| crystal | space group | method | result |
|---|---|---|---|
| RbMnF4 | P21/c | r2SCAN+U | dNN(Mn–F) 1.82 angstrom; dNN(Rb–F) 2.78 angstrom |
| triclinic C13H13NOSe | P-1 | r2SCAN+rVV10 | energy spacing of the two uppermost valence bands 0.07 eV |
| orthorhombic Ga7Y3Zn2 | Cmmm | DFT (r2SCAN) | formation energy -0.55 eV/atom |
| tetragonal Cu2Li2N2Sr | I41/amd | DFT (r2SCAN) | formation energy -0.45 eV/atom |